Simulation summary

1. α-cristobalite SiO2(101) with 4.9 single silanols per nm², Ga atom (bonded to 4 Cl) of intact adsorbed Ga2Cl6, coverage 0.61 per nm²: r²SCAN on r²SCAN+rVV10 geometries (remark: partly dissociated, with a bond stretched by over 18%) net Bader charge of the gallium atom in the ground state 1.60 e, Q$_{Bader}$ of Ga (final state, incl. core-hole charge) 1.89 e, Bader electrons gained by the adsorbate upon core-hole creation (overestimates the charge transfer) 0.08
2. Cr at the Σ13 (510)[001] symmetric tilt grain boundary in bcc Mo, one solute atom per 0.76 nm²: PBEsol (remark: only its sign in r2SCAN was checked against measurements) solute-induced change in the work of separation per solute atom in the Rice-Wang model, lowest-energy site on either fracture surface (negative = embrittling) 0.23 eV
3. baddeleyite-type hafnium dioxide, Nb–Sr defect pair (Nb$_{Hf}$–Sr$_{Hf}$), charge -1, atom: O with 1 Nb at 1.87 Å, 1 Hf at 2.11 Å and 1 Sr at 2.47 Å, 1.9 Å from the defect: r²SCAN ΔSCF (remark: such values missed their lab check) O 1s binding energy shift with respect to the corresponding site in the pristine bulk -0.07 eV, O 1s BE shift referenced to the mean over O sites in the pristine host -0.31 eV, O 1s BE shift due to initial-state effects, relative to the same lattice site in the pristine bulk 0.28 eV, core-hole screening component of the oxygen 1s XPS chemical shift vs. the same crystallographic site in the defect-free crystal -0.35 eV
4. bare Si(001)-2×1, band of the antisymmetric B-H stretch of BH2 bonded to Si and Sn (one mode per cell) at the reacting site after the step BH3(g) → BH2* + H* (at the two atoms of one dimer (bare Si and bare Sn)), cell covering 2.4 square nanometres: rev-vdW-DF2 (remark: the product may have lower forms) harmonic frequency 2529 cm⁻¹